At the ωB97M-V/SMD//B3LYP-D4 level, the second intermediate in the aqueous cleavage of the Hf-O bond of Hf(OH)3-OTi(OH)3 (a cluster model of doped or mixed HfO2) by HCl (3 further explicit waters, etchant at 1 mol/L, its parts already together, a path on which the metal first binds the new group; at this point: with the bond whole and a new group other than water on the metal) shows a Wiberg bond order between the central Hf and the leaving O of 0.25, an IAO charge on the leaving O of -0.69 e and a new-bond Hf–Cl Wiberg index of 0.62.